Calculated properties

With HSE06-D3(BJ)//r2SCAN+rVV10 with a ωB97M-V cluster correction, we obtain for the reaction O-WF5* + MeOH → O-WF4(OMe)* + HF (co-reactant's ligand exchange; following O-H* + WF6 → O-WF5* + HF; the grafted W is bonded to one O of the surface) on (101)-oriented alpha-cristobalite SiO2 with a silanol number of 4.9 OH/nm2 (all single silanols) (1.63 nm² cell) (remark: not checked against measurements) an E_ads before reaction (negative = bound) of -0.83 eV, a net energy change from isolated reactants to isolated products of -0.23 eV, an energy of reaction with all products still adsorbed, relative to the isolated reactants of -0.61 eV and a volatile by-product desorption energy of 0.38 eV.